First-principles data

Ru-Rh-Co compound Ru₂RhCo₃ (space group P3m1), (112̄0) surface, 3.9 Å film
functional: hybrid DFT (HSE06)
remark: doubtful: it includes the strain energy of another functional's geometry
E_surf: 2.42 J/m²

Cd₄ZnMgS₂Se₄ (space group Cm)
functional: hybrid DFT (HSE06)
calculated band-gap energy: 1.98 eV

lanarkite (Pb₂SO₅)
functional: GW (G0W0@PBE)
calculated band-gap energy: 4.44 eV

ZnCuY₂As₂O₂ (space group P4̄m2), neutral Cu antisite on the Y site (Cu_{Y}), 32-atom cell, from the pure elements
functional: r2SCAN-L
remark: doubtful: it includes the strain energy of another functional's geometry
formation energy E_f: 7.40 eV

Hf4Mn (space group I4/m), neutral Hf-on-Mn antisite, 25-atom cell, Hf-rich
functional: hybrid DFT (HSE06)
remark: doubtful: it includes the strain energy of another functional's geometry
formation energy E_f: 2.02 eV

Ca-La-Ni compound CaLa₂Ni₂ (space group Cmmm), (100) surface, 8.3 Å film
functional: hybrid DFT (HSE06)
electronic DOS in a window of about ±0.2 eV centered on the Fermi energy: 0.708 states/eV per atom

Ta2NbCN2 (space group P3m1)
functional: vdW-DF3-opt1
electronic DOS in a window of about ±0.2 eV centered on the Fermi energy: 0.416 states/eV per atom

chromium oxide trifluoride (space group P4₁), neutral F vacancy defect (Vac_{F}) (site 2 of 3), 40-atom cell
functional: DFT-PBEsol
remark: doubtful
calculated maximum gap around the Fermi energy: 0.472 eV